Computed values

| Compound | Symmetry | Theory | K0 [GPa] |
|---|---|---|---|
| Ca3Ti2SnO9 | Amm2 | MACE-MPA-0 (machine-learned potential) | 96 |
| CaSrTi2O6 | Fm-3m | SevenNet-0 (machine-learned potential) | 172 |